According to BEEF-vdW on rev-vdW-DF2 geometries, an ordered monolayer of the carboxylic acid C7H5F9O2 (R-COOH → RCOO* + ½ H2, R = 1H,1H,2H,2H-perfluorohexyl) on bare Rh(111) (3.22 molecules per nm², 2 per cell) (remark: not checked against measurements) has a reaction energy per molecule (from the uncoated surface and the gas, negative if favourable) of -1.02 eV and a work function of the uncoated surface of 5.37 eV. According to LAK on r²SCAN geometries, an O atom (bonded to 2 In, 1 Ga and 1 Zn at 1.87 to 2.36 Å) in a-In–Ga–Zn–O with cation ratio In:Ga:Zn = 2:1:3 (defect-free, quenched sample 4) (remark: such values missed their lab check; a learned potential made the glass) has a quadrupole coupling C_Q of ¹⁷O of 2.96 MHz.